First-principles data

Ru (0001), bare, reaction [C8H17O3P]H* + Hf(NMe2)4 → [C8H17O3P]Hf(NMe2)3* + HNMe2 (Hf(NMe2)4 = tetrakis(dimethylamido)hafnium) at a full inhibitor layer of octylphosphonic acid (bound by OctPO3H2 → PC8H18O3* + ½ H2; 5.7 per nm²), less one molecule per cell,, A = 1.57 nm², P = 10 Pa / transition-state theory on optB88-vdW//r2SCAN+rVV10 (remark: not checked against measurements; a lower path may exist; from a constrained structure, not a true saddle; the final products' energy is unknown; the reference layer relaxed to a lower form; with estimated vibrations) / log10 of the net rate per site in s⁻¹ at 150 °C, for this reaction in the absence of competing ones: -64.4 / log10 of the net rate per site in s⁻¹ at 250 °C, for this reaction in the absence of competing ones: -53.4 / log10 of the net rate per site in s⁻¹ at 350 °C, for this reaction in the absence of competing ones: -45.8